Computed values

At the band alignment (HSE06, as a correction to r2SCAN+rVV10) level, a (010) slab of GaTeCl in #58 (against: Si) shows a barrier for electrons from silicon by HSE06 at the most stable face of 0.33 eV, a barrier for holes from silicon by HSE06 at the most stable face of 1.56 eV and a limiting barrier from silicon by HSE06 of 0.33 eV.